Computed values

low-density amorphous structure of InGaZnO₄ at 5.53 grams per cubic centimetre, O atom (bonded to 2 Ga and 1 Zn; 3.41 Å from the defect) at interstitial H (charge -1; as a hydroxyl; nearest metals Zn at 2.3 Å, In at 2.5 Å, In at 2.6 Å, In at 3.0 Å and Ga at 3.5 Å) / DFT (r2SCAN) (remark: not checked against measurements; a learned potential made the glass; metals trap two of the electrons, and in HSE06 such forms are almost never as stable as charge +1; includes a lasting rearrangement of the glass; without the cell's charged background, about 0.2 eV higher per unit of positive charge; with the core hole its sign may differ) / initial-state O 1s binding-energy shift (relative to its element's mean in the defect-free film) 0.11 eV / initial-state O 1s binding-energy shift (relative to the same atom without the defect) -0.04 eV